molybdenum disulfide, two-dimensional crystal, +1.5% in-plane uniaxial strain perpendicular to the shortest lattice vector, other dimensions fixed by SCAN => VBM depth below vacuum 6.12 eV
Sb₂SeTe₂, two-dimensional crystal by DFT-LDA => VBM depth below vacuum 5.17 eV
Pb2SSe, sheet, +1% biaxial strain in its plane by DFT-LDA => VBM depth below vacuum 4.65 eV
KI, sheet, on the lattice of TlI by DFT (PBEsol) => VBM depth below vacuum 5.83 eV
antimony telluride, two-dimensional crystal by DFT (PBEsol) => VBM depth below vacuum 4.96 eV
ordered W₀.₅Mo₀.₅Se₁.₅Te₀.₅, two-dimensional crystal, uniaxial strain of +0.75% in the sheet plane, transverse to the shortest primitive vector by DFT (PBEsol) (remark: doubtful) => VBM depth below vacuum 5.34 eV
SnZnSe2, sheet by DFT (PBEsol) (remark: doubtful) => VBM depth below vacuum 6.18 eV
germanium diselenide, two-dimensional crystal, biaxially strained in plane by +3.2% by PBE+D3 => VBM depth below vacuum 6.10 eV